Computed values

Formula; Method; Remark; Barrier to splitting adsorbed CO in r2SCAN [eV]; Energy of CO's fragments side by side in r2SCAN [eV]
kappa-phase Hf₉W₄B(101̄0) surface; r2SCAN; on the second side of (10−10), next to Hf; 0.42; -5.73